Calculations on BaGe₃O₄ in P6̄2c with WC yield an electron band mass of 0.46 mₑ.

With N12, we obtain for CaBiSe2Br in C2/m an electron band mass of 0.30 mₑ.

Calculations on Ge4H11NO2Te in Pmn21 with HSE06+D3(BJ) yield an electron band mass of 1.01 mₑ.

With rVV10, we obtain for C₄H₅N₃O₅ in P1̄ (at 3 gigapascals) (remark: doubtful) an electron band mass of 4.09 mₑ.

Calculations on Al7As4Sb3 in R3 with r2SCAN meta-GGA yield an electron band mass of 0.33 mₑ.

Calculations on Br₄K₂Mn in I4/mmm with r2SCAN+rVV10 (remark: not the ground state) yield an electron band mass of 1.05 mₑ.

With r2SCAN meta-GGA, we obtain for O₆Pb₂SnTi in R3m an electron band mass of 1.01 mₑ.

With GGA-PBEsol, we obtain for Ag₄CS₆Si in Pm (remark: doubtful: the gap is so narrow that the bands may be inverted) an electron band mass of 0.45 mₑ.

With rVV10, we obtain for C5H12O4 in I-4 (at 4 GPa) an electron band mass of 0.81 mₑ.

Calculations on Ba₂O₅W in Pnma (+0.75% [001]/[100] shear strain) with r2SCAN meta-GGA (remark: doubtful) yield an electron band mass of 1.29 mₑ.

Calculations on a two-dimensional structure of PtO₂ (platinic oxide) with optB88-vdW yield an electron band mass of 1.45 mₑ.

With r2SCAN meta-GGA, we obtain for Mg₂Pb₃S₃Se₂ in Imm2 an electron band mass of 0.30 mₑ.

Calculations on KCN (potassium cyanide) in R3m (at 5 gigapascals) with GGA-PBEsol yield an electron band mass of 0.78 mₑ.

With GGA-PBEsol, we obtain for AuK₂Rb₃Sb₂ in R3̄m an electron band mass of 0.19 mₑ.

With OFR2, we obtain for HfPt2SSe5 in Cm an electron band mass of 0.42 mₑ.

With GGA-PBEsol, we obtain for ordered Hf₀.₅Ti₀.₅O₂ in Pc an electron band mass of 1.90 mₑ.